Compound	Symmetry	Theory	Result
Cs2HgCl4	P21/m	r²SCAN+rVV10	density 4.25 g/cm³; energy above competing phases 19 meV/atom; cohesive energy 2.80 eV/atom
AgAuCl4	P2_1/c, monoclinic	rev-vdW-DF2	formation energy -0.48 eV per atom
La4ZrSb5	I4/m	r²SCAN	calculated band gap 0.00 eV
Ti4RuSi3	I4/mcm, tetragonal	r²SCAN	volume 14.7 Å³ per atom
Cd2P2O7	C2/m, monoclinic	r²SCAN+U	formation energy -2.22 eV per atom
spinel Ni3Se4	-	r²SCAN	shear modulus 36 GPa; Young's modulus 96 GPa
SrIrZn2	R-3m, rhombohedral	r²SCAN	bulk modulus 74 GPa
ZnCoS2	I-42d, tetragonal	r²SCAN	largest altermagnetic splitting 0.11 eV; lead of the best altermagnetic order over the best other 18.8 meV per magnetic atom